Calculated properties

Task: estimate the PBEsol ΔSCF on r2SCAN+rVV10 geometries result for a surface Si atom (bonded to Si and Ge, and to 2 O of the adsorbate; 1.3 Å below the adsorbate-free surface's top heavy atom) beside reacted H2O2 (split into O (on Si), OH (on Si) and H2O (with OH from the slab, with no bond to the surface)) on (100) surface of Si0.5Ge0.5 with each dimer capped by OH at silicon and H at germanium, the groups alternating sides along the row (at a coverage of 0.82/nm²) (remark: one random arrangement of the alloy; other products may be lower).
Answer: Si 2p3/2 core-electron binding energy (CEBE) from the adsorbate-free substrate's vacuum level on a scale anchored to one measured line 105.30 eV and XPS chemical shift of Si 2p3/2 from the substrate component 1.54 eV

Task: estimate the HSE06 ΔSCF on r2SCAN+rVV10 geometries result for a Si atom (in Cl3Si; bonded to 3 Cl, and to O of the surface) of reacted SiCl4 (split into Cl3Si (on O) and Cl (on Si)) on dried amorphous SiO2 surface with strained, exposed Si and a free OH density of 1.4 nm⁻² (at a coverage of 0.69/nm²) (remark: its lab check passed, but had no case like this; one small patch, and a learned potential made the glass; the surface is metastable, as it has a lower form; other products may be lower).
Answer: Si 2p3/2 core-electron binding energy (CEBE) from the adsorbate-free substrate's vacuum level on a scale anchored to one measured line 109.53 eV and XPS chemical shift of Si 2p3/2 from the substrate component 0.68 eV

Q: What does PBEsol ΔSCF on r2SCAN+rVV10 geometries give for a Si atom (bonded to H and 3 N) of intact adsorbed SiH(NMe2)3 on adsorbate-free Ir (111) facet (at a coverage of 0.98/nm²) (remark: its lab check passed, but had no case like this; at best metastable, as a reacted form is lower)?
A: The BE(Si 2p3/2) relative to the Fermi edge with single-line experimental calibration is 101.05 eV.

Task: estimate the PBEsol ΔSCF on r2SCAN+rVV10 geometries result for a surface Si atom (bonded to H, Si and 4 Ti; level with the adsorbate-free surface's top heavy atom) beside reacted HBr (split into Br (on Ti) and H (on Si and Ti)) on bare C54-TiSi2(001) (coverage 0.64 per nm²) (remark: its lab check passed, but had no case like this; the thin slab distorts; the surface is metastable, as it has a lower form; other products may be lower).
Answer: BE(Si 2p3/2) relative to the Fermi edge with single-line experimental calibration 99.64 eV and XPS chemical shift of Si 2p3/2 from the substrate component 0.49 eV

Q: What does r2SCAN ΔSCF on r2SCAN+rVV10 geometries give for a Si atom (bonded to 4 O) of intact adsorbed Si(OEt)4 on bare alpha-Al2O3 (0001) (at a coverage of 0.73/nm²) (remark: its lab check passed, but had no case like this)?
A: The Si 2p3/2 core-electron binding energy (CEBE) from the adsorbate-free substrate's vacuum level on a scale anchored to one measured line is 108.36 eV.

Task: estimate the r2SCAN ΔSCF on r2SCAN+rVV10 geometries result for a surface Si atom (bonded to 3 Si, and to O of the adsorbate; level with the adsorbate-free surface's top heavy atom) beside reacted trifluoroacetylacetone (enol) (turned into C5H6F3O2 (with H from the slab, on Si)) on H-covered Si(100)-p(2×1) with all dimers doubly occupied (one H per dimer Si) (at a coverage of 0.85/nm²) (remark: its lab check passed, but had no case like this; other products may be lower).
Answer: Si 2p3/2 core-electron binding energy (CEBE) from the adsorbate-free substrate's vacuum level on a scale anchored to one measured line 104.83 eV, XPS chemical shift of Si 2p3/2 from the substrate component 0.98 eV, Si 2p3/2 core-level shift excluding final-state screening, relative to the same line of the substrate 0.66 eV and final-state term of ΔE_B(Si 2p3/2) relative to the substrate peak 0.32 eV

Task: estimate the PBEsol ΔSCF on r2SCAN+rVV10 geometries result for a surface Si atom (bonded to 3 Co and 2 Si, and to C of the adsorbate; 0.1 Å below the adsorbate-free surface's top heavy atom) beside intact adsorbed CF3COOH on (111)-oriented CoSi2 with a bare surface ending in the atomic planes Si, Co, Si (at a coverage of 0.91/nm²) (remark: its lab check passed, but had no case like this; at best metastable, as a reacted form is lower).
Answer: BE(Si 2p3/2) relative to the Fermi edge with single-line experimental calibration 99.46 eV and XPS chemical shift of Si 2p3/2 from the substrate component -0.12 eV

Task: estimate the PBEsol ΔSCF on r2SCAN+rVV10 geometries result for a surface Si atom (bonded to 4 Ni and Si, and to F of the adsorbate; 0.1 Å above the adsorbate-free surface's top heavy atom; one of 2 alike) beside reacted XeF2 (split into Xe (on Ni) and 2 × F (on Si)) on clean NiSi(010) (Pnma setting, b the shortest axis) (at a coverage of 0.89/nm²) (remark: its lab check passed, but had no case like this; the thin slab distorts; the surface is metastable, as it has a lower form; other products may be lower).
Answer: BE(Si 2p3/2) relative to the Fermi edge with single-line experimental calibration 100.21 eV and XPS chemical shift of Si 2p3/2 from the substrate component 0.44 eV

Task: estimate the PBEsol ΔSCF on r2SCAN+rVV10 geometries result for a surface Si atom (bonded to 3 C, and to O of the adsorbate; level with the adsorbate-free surface's top heavy atom) beside reacted atomic O (turned into OH (with H from the slab, on Si)) on Si-face 4H-SiC(0001) with 1 ML of H in on-top sites (at a coverage of 1.02/nm²) (remark: other products may be lower).
Answer: Si 2p3/2 core-electron binding energy (CEBE) from the adsorbate-free substrate's vacuum level on a scale anchored to one measured line 105.94 eV and XPS chemical shift of Si 2p3/2 from the substrate component 0.35 eV

Q: What does RPBE ΔSCF on r2SCAN+rVV10 geometries give for a Si atom (in C3H10NSi; bonded to N and 3 C) of reacted SiMe3(NHSiMe3) (split into C3H10NSi (on Ta) and C3H9Si (on Ta)) on bare, distorted (100) surface of cubic TaN (at a coverage of 0.65/nm²) (remark: its lab check passed, but had no case like this; the thin slab distorts; the surface is metastable, as it has a lower form; the slab is probably too thin, so it may be 0.4 eV off; other products may be lower)?
A: The BE(Si 2p3/2) relative to the Fermi edge with single-line experimental calibration is 101.09 eV.

Q: What does PBEsol ΔSCF on r2SCAN+rVV10 geometries give for a Si atom (in C3H9Si; bonded to 3 C, and to 3 W of the surface) of the adsorbed product of the step SiMe3(NMe2) → SiMe3* + NMe2* on adsorbate-free W (110) facet (at a coverage of 0.88/nm²) (remark: its lab check passed, but had no case like this; the product may have lower forms)?
A: The BE(Si 2p3/2) relative to the Fermi edge with single-line experimental calibration is 99.98 eV.

Task: estimate the HSE06 ΔSCF on r2SCAN+rVV10 geometries result for a Si atom (bonded to 4 O, and to 2 O of the surface) of intact adsorbed Si(OEt)4 on HfO2(-111) (monoclinic, hydroxylated, 2.3 terminal OH nm⁻² + 2.3 bridging OH nm⁻²) (at a coverage of 0.76/nm²) (remark: its lab check passed, but had no case like this).
Answer: Si 2p3/2 core-electron binding energy (CEBE) from the adsorbate-free substrate's vacuum level on a scale anchored to one measured line 107.48 eV

Task: estimate the PBEsol ΔSCF on r2SCAN+rVV10 geometries result for amorphous Si3N4 with 4.3 F and 4.3 NH per nm² (remark: its lab check passed, but had no case like this; one small patch, and a learned potential made the glass; the surface is metastable, as it has a lower form).
Answer: Si 2p3/2 core-level binding energy of an interior atom about 5 Å below the surface (relative to vacuum, calibrated against one experimental peak) 106.86 eV and N 1s core-level binding energy of an interior atom about 5 Å below the surface (relative to vacuum, calibrated against one experimental peak) 402.93 eV

Task: estimate the PBEsol ΔSCF on r2SCAN+rVV10 geometries result for a Si atom (bonded to 3 H and N) of gaseous (dimethylamino)silane (SiH3(NMe2)) (isolated molecular species).
Answer: Si 2p3/2 core ionization energy (vacuum-level reference, calibrated using one measured peak) 106.68 eV and Si 2p3/2 BE shift from Si with 4 bonded H neighbors in SiH4 vapor -0.42 eV

Task: estimate the r2SCAN ΔSCF on r2SCAN+rVV10 geometries result for a Si atom (bonded to 4 Cl, and to O of the surface) of intact adsorbed SiCl4 on bare a-InGaZnO4 (at a coverage of 0.86/nm²) (remark: its lab check passed, but had no case like this; one small patch, and a learned potential made the glass; at best metastable, as a reacted form is lower).
Answer: Si 2p3/2 core-electron binding energy (CEBE) from the adsorbate-free substrate's vacuum level on a scale anchored to one measured line 109.31 eV

Q: What does RPBE ΔSCF on r2SCAN+rVV10 geometries give for a Si atom (in C6H19N2Si, which has no bond to the surface; bonded to 2 N and 2 C) of reacted SiMe2(NMe2)2 (turned into C6H19N2Si (with H from the slab, with no bond to the surface)) on Ru(0001) fully covered with fcc-site H (at a coverage of 0.99/nm²) (remark: its lab check passed, but had no case like this; other products may be lower; the hole is probably overscreened in this small cell; a charge-transfer final state, so the main line may lie higher)?
A: The BE(Si 2p3/2) relative to the Fermi edge with single-line experimental calibration is 102.92 eV.